r²SCAN run on Rh2Pt6Sn (P42/mnm, #136) finished: E_form = -0.2 eV per atom
r2SCAN+rVV10 run on Rb3Na3CdI8 (R-3m, #166) finished: calculated minimum vertical gap between the valence and conduction bands = 3.02 eV, calculated energy gap including spin-orbit interaction = 2.71 eV
r2SCAN+rVV10 run on C9H6Cl4N4O2 (P-1, #2) finished: m_h at 16° to [100] = 2.8 m0, hole effective mass at 10° from the b axis = 6.7 m0
r²SCAN run on Y3Mg3CuSn2 (P-62m) finished: stiffness coefficient c11 = 112 GPa, stiffness coefficient c12 = 28.1 GPa, stiffness coefficient c13 = 52.9 GPa, stiffness coefficient c33 = 95.5 GPa, stiffness coefficient c44 = 64.8 GPa
r2SCAN+rVV10 run on Ag2Hg2I3 (C2/m, #12) finished: calculated energy gap including spin-orbit interaction = 0.00 eV
r²SCAN run on ZnBeTe2 (Pmc21) finished: band gap E_g neglecting spin-orbit coupling (r2SCAN) = 2.01 eV
r2SCAN+U run on spinel cadmium chromite (Fd-3m, #227) finished: T_Curie = 22 K, mean-field transition temperature T_MF = 35 K, Curie–Weiss θ = 35 K, energy width of the spin-wave spectrum = 10 meV, spin-wave stiffness = 7.4 meV Å², magnetic exchange stiffness (A_ex) = 0.22 pJ/m; vs measured: Curie-Weiss temperature -88 K (spinel)
r2SCAN+rVV10 run on C16H7CuN9 (P-1) finished: K/μ = 2.33, longitudinal elastic wave velocity (v_l) = 3.65 km/s, shear wave velocity = 1.91 km/s, v_m = 2.13 km/s, θ_Debye = 283 K, κ_min = 0.82 W/m-K